Calculated properties

Crystal	Space group	Functional	Result
Ca3Zn4P2	P-62m	r²SCAN	3d-projected local density of states at the Fermi level per eV per calcium atom 0.13; 3d-projected local density of states at the Fermi level per eV per zinc atom 0.005; 3p-projected local density of states at the Fermi level per eV per phosphorus atom 0.063
Sc4RuRh2Sn	R-3m	r²SCAN	3d-projected local density of states at the Fermi level per eV per scandium atom 0.24; 4d-projected local density of states at the Fermi level per eV per ruthenium atom 0.36; 4d-projected local density of states at the Fermi level per eV per rhodium atom 0.41; 5s-projected local density of states at the Fermi level per eV per tin atom 0.051; 5p-projected local density of states at the Fermi level per eV per tin atom 0.21
intermetallic Hf6TiIn	P4/mmm	r²SCAN	5d-projected local density of states at the Fermi level per eV per hafnium atom 1.09; 3d-projected local density of states at the Fermi level per eV per titanium atom 1.49; 5s-projected local density of states at the Fermi level per eV per indium atom 0.028; 5p-projected local density of states at the Fermi level per eV per indium atom 0.43
intermetallic Zr2RuGa3	P63/mmc	r²SCAN	4d-projected local density of states at the Fermi level per eV per zirconium atom 0.97; 4d-projected local density of states at the Fermi level per eV per ruthenium atom 0.75; 4s-projected local density of states at the Fermi level per eV per gallium atom 0.015; 4p-projected local density of states at the Fermi level per eV per gallium atom 0.097
strontium indium silicide (Sr8In2Si)	Immm	r²SCAN	4d-projected local density of states at the Fermi level per eV per strontium atom 0.25; 5s-projected local density of states at the Fermi level per eV per indium atom 0.013; 5p-projected local density of states at the Fermi level per eV per indium atom 0.10; 3p-projected local density of states at the Fermi level per eV per silicon atom 0.088
silver telluride (AgTe)	C2/m	r2SCAN+rVV10	4d-projected local density of states at the Fermi level per eV per silver atom 0.10; 5s-projected local density of states at the Fermi level per eV per tellurium atom 0.016; 5p-projected local density of states at the Fermi level per eV per tellurium atom 0.66
intermetallic Pd6CuAg2	Fmmm	r²SCAN	4d-projected local density of states at the Fermi level per eV per palladium atom 0.94; 3d-projected local density of states at the Fermi level per eV per copper atom 0.21; 4d-projected local density of states at the Fermi level per eV per silver atom 0.12
intermetallic V5Zn2	I4/mmm	r²SCAN	3d-projected local density of states at the Fermi level per eV per vanadium atom 0.67; 3d-projected local density of states at the Fermi level per eV per zinc atom 0.011